DFT results

* electron-impact fragmentation of Ru(CO)2 gas into the anion Ru(CO)⁻ and the cation CO⁺: ωB97M-V//ωB97X-D3(BJ) (remark: not checked against measurements) thermodynamic threshold energy at 0 K 14.82 eV
* gas-phase dissociative ionization e⁻ + APTES → CH3CH2OSi(CH2CH2)(OCH2CH3)2 + CH2NH2⁺ + 2 e⁻, parent molecule: (3-aminopropyl)triethoxysilane: ωB97M-V//ωB97X-D3(BJ) (remark: not checked against measurements) thermodynamic threshold energy at 0 K 9.62 eV
* gas-phase ion-pair formation e⁻ + InEt3 → InEt2⁺ + C2H5⁻ + e⁻: r2SCAN-D4//ωB97X-D3(BJ) (remark: not checked against measurements) thermodynamic threshold energy at 0 K 8.29 eV
* dissociative ionization of gaseous GaCl2(OCH2CF3) into GaCl(OCH2CF3) + Cl⁺ + 2 e⁻ by electron impact: PBE0-D3(BJ)//ωB97X-D3(BJ) (remark: not checked against measurements) thermodynamic threshold energy at 0 K 17.11 eV